crystal & symmetry & system & method & remark & result \\
\hline
CuO & F-43m & -2.4% uniaxial strain along [110] & DFT-HSE06 & doubtful: the cells may differ in a second way, such as a distortion that only some of them made, so their differences needn't come from the stated change & lowest optical phonon at the zone centre (negative if imaginary) 204.4 cm⁻¹ \\
Mo3S4SeTe & Cm & under 4 GPa & rVV10 & - & volume 19.0 Å³ per atom \\
ScTaIr2 & Cmmm & - & optB88-vdW & - & density of states within about 0.2 eV of the Fermi level 0.774 states/eV per atom; mean Fermi velocity 4.233 10⁵ m/s \\
ordered Sc0.75Al0.25N & C2/m & (001) in-plane biaxial strain of -0.75% & PET-MAD-S 1.6 (machine-learned potential) & - & volume 10.4 Å³ per atom \\
Ca6SSe3Te2 & C2/m & - & PET-OMAD-S (machine-learned potential) & - & formation energy -1.92 eV per atom \\
Cs2KMoBr6 & Fm-3m & - & BEEF-vdW & - & volume 39.8 Å³ per atom \\
Ga3AlAsN3 & Pm & - & r²SCAN+SOC & - & density of states within about 0.2 eV of the Fermi level 0.067 states/eV per atom \\
AgRhPdZn & F-43m & - & DFT-r2SCAN & without LO-TO splitting & highest zone-center phonon frequency 202 cm⁻¹ \\
Sc6GaN7 & R-3 & - & DFT-PBEsol & - & lowest optical phonon at the zone centre (negative if imaginary) 132.8 cm⁻¹; mean electronic relative permittivity 10.95; mean lattice thermal conductivity at 300 K 7.714 W/(m K); lattice thermal conductivity across the c axis at 300 K 7.614 W/(m K); lattice thermal conductivity along the c axis at 300 K 7.915 W/(m K); mean lattice thermal conductivity at 300 K with a single isotope of each element 7.724 W/(m K) \\
AgMgZn4 & P-6 & - & DFT-HSE06 & doubtful: the cell and its end members may not have kept one structure & energy of mixing from AgZn5 and AgMg5 in the P-62m structure -24.41 meV/atom \\
LaScGa2 & P4/mmm & uniaxial strain ∥ [001]: +1% & HISS & - & calculated band gap 0.00 eV \\
CsAuC2 & P4/mmm & - & PET-OMat-S (machine-learned potential) & - & formation energy 0.09 eV per atom \\
Ta2NbAsB2 & Amm2 & - & DFT (LDA) & - & formation energy -0.06 eV per atom \\
VNbMoP3 & R3 & -1.6% biaxial strain in the (0001) plane & DFT-PBEsol & - & volume 14.0 Å³ per atom \\
CoSnCl5F & P1 & - & DFT-HSE06 & - & lattice constant a 6.047 Å; lattice constant b 6.087 Å; lattice constant c 6.403 Å; density 3.515 g/cm³; mean distance to the nearest neighbour 2.299 Å; shortest distance from Co to its first shell of neighbours 2.099 Å \\
ordered Mg0.5Zn0.5O & Pmn21 & (001) in-plane biaxial strain of -0.8% & rigid-ion Morse (force field) & - & energy relative to the unstrained cell 0.333 meV/atom; mean in-plane stress, positive in tension -0.545 GPa \\